Calculated properties

MgCd3SeTe3 (Pmm2) (+2% uniaxial strain along [010]) was studied in PBEsol (remark: doubtful), where its static dielectric constant κ equals 11.

Ba$_{2}$ZnO$_{2}$Br$_{2}$ (C2/m, No. 12) (on the lattice of Sr2ZnO2Br2) was studied in PBEsol, where its static dielectric constant κ equals 10.

Ca$_{2}$ZnO$_{2}$Br$_{2}$ (C2/m, No. 12) was studied in r²SCAN+D3(BJ)-ATM, where its static dielectric constant κ equals 13.

Within r2SCAN, Ca$_{5}$B$_{3}$O$_{9}$F (Cm, No. 8) (+1.5% uniaxial strain along [010], other dimensions held) is found to have a static dielectric constant κ of 11.